Calculated properties

| Compound | Space group | System | Functional | Remark | Result |
|---|---|---|---|---|---|
| Zn₃CdS₃Te | P3m1, no. 156 | at p = 0.5 GPa | r2SCAN | - | lowest optical phonon at the zone centre (negative if imaginary) 39.21 cm⁻¹ |
| Ga₃InP₄ | Pmm2, no. 25 | - | PBEsol | - | lowest optical phonon at the zone centre (negative if imaginary) 69.95 cm⁻¹; mean lattice thermal conductivity at 300 K 44.35 W/(m K); mean lattice thermal conductivity at 300 K with a single isotope of each element 46.26 W/(m K) |
| Zn₄SSeTe₂ | Amm2, no. 38 | - | Stillinger-Weber (force field) | - | lowest optical phonon at the zone centre (negative if imaginary) 70.61 cm⁻¹ |
| HfGe3Zr4N2 | Fmmm | - | MACE-MPA-0 (machine-learned potential) | doubtful: it relaxed to a cell whose proportions differ from the given one's by over 8% | lowest optical phonon at the zone centre (negative if imaginary) -99.57 cm⁻¹ |
| Al₃Cu₂Nb | P4/mmm, no. 123 | - | PET-OMAD-S (machine-learned potential) | - | lowest optical phonon at the zone centre (negative if imaginary) 100.1 cm⁻¹ |
| Cd₃Ir₂Fe | P4/mmm, no. 123 | in the unit cell of FeIr₂Al₃ | BEEF-vdW | - | lowest optical phonon at the zone centre (negative if imaginary) 120.2 cm⁻¹ |
| TiRb₂Cl₂Br₄ | C2/m, no. 12 | - | r2SCAN | - | lowest optical phonon at the zone centre (negative if imaginary) 23.51 cm⁻¹; mean electronic relative permittivity 3.610; long-wavelength refractive index (mean over directions) 1.900 |
| silver aluminum telluride | I-42d, no. 122 | ε_[110] = +0.8%, uniaxial | r2SCAN | - | lowest optical phonon at the zone centre (negative if imaginary) 31.74 cm⁻¹; mean electronic relative permittivity 7.572; long-wavelength refractive index (mean over directions) 2.752 |
| Al₂Mg₂S₂Se₃ | P-3m1, no. 164 | ε_[1-100] = -4.5%, uniaxial | vdW-DF-C09 | - | lowest optical phonon at the zone centre (negative if imaginary) 31.42 cm⁻¹ |
| WMoNi₂Ge₄Si₄ | C222, no. 21 | in the unit cell of Ti₂MoWGe₄Si₄ | r2SCAN | doubtful: the cells may differ in a second way, such as a distortion that only some of them made, so their differences needn't come from the stated change | lowest optical phonon at the zone centre (negative if imaginary) -110.3 cm⁻¹ |
| α-RbN3 | I4/mcm | - | r2SCAN | - | lowest optical phonon at the zone centre (negative if imaginary) 67.85 cm⁻¹; mean electronic relative permittivity 2.460; long-wavelength refractive index (mean over directions) 1.568; birefringence (extraordinary less ordinary index) -0.196 |
| InHgNaBr₆ | P312, no. 149 | - | PET-OMat-S+D3(BJ) (machine-learned potential) | - | lowest optical phonon at the zone centre (negative if imaginary) 12.62 cm⁻¹ |
| In₃N₂As | P6₃mc, no. 186 | - | PBEsol | - | lowest optical phonon at the zone centre (negative if imaginary) 20.32 cm⁻¹ |
| cupric oxide | P4₂/mmc, no. 131 | ε_[100] = -0.8%, uniaxial | LDA | - | lowest optical phonon at the zone centre (negative if imaginary) 179.8 cm⁻¹ |
| Ti3Nb2Pd | P4/mmm | - | PET-MAD-S 1.6 (machine-learned potential) | - | lowest optical phonon at the zone centre (negative if imaginary) 92.50 cm⁻¹ |
| Si₅Sn | I-4m2, no. 119 | - | vdW-DF3-opt2 | - | lowest optical phonon at the zone centre (negative if imaginary) 81.76 cm⁻¹ |
| NiCu₃Mo₂ | P-6m2, no. 187 | - | r2SCAN | - | lowest optical phonon at the zone centre (negative if imaginary) 58.11 cm⁻¹ |
| InCdLiSe₃ | Cm, no. 8 | biaxially strained by +1.2% in the (001) plane | PBEsol | - | lowest optical phonon at the zone centre (negative if imaginary) 45.69 cm⁻¹ |
| Hf2CrMn3 | R-3m | +1.5% uniaxial strain along [1-100] | PBEsol | - | lowest optical phonon at the zone centre (negative if imaginary) 143.7 cm⁻¹ |
| cubic magnesium peroxide | - | biaxially strained by -1.5% in the (001) plane | PBEsol+D3(BJ) | - | lowest optical phonon at the zone centre (negative if imaginary) 212.1 cm⁻¹; mean electronic relative permittivity 3.057; long-wavelength refractive index (mean over directions) 1.748 |
| ZnHg3Te4 | Amm2 | - | r2SCAN | - | lowest optical phonon at the zone centre (negative if imaginary) 13.87 cm⁻¹ |
| MoW₃S₃Se₅ | P3m1, no. 156 | - | GFN1-xTB (tight binding) | doubtful: it relaxed to a cell whose proportions differ from the given one's by over 8% | lowest optical phonon at the zone centre (negative if imaginary) 15.38 cm⁻¹ |
| LuTi2InC | P4/mmm | on the lattice of ScTi2InC | r2SCAN | - | lowest optical phonon at the zone centre (negative if imaginary) 119.2 cm⁻¹ |
| In₃SbSe₂ | I4/mmm, no. 139 | ε_[110] = +1.6%, uniaxial | r2SCAN | - | lowest optical phonon at the zone centre (negative if imaginary) -25.82 cm⁻¹ |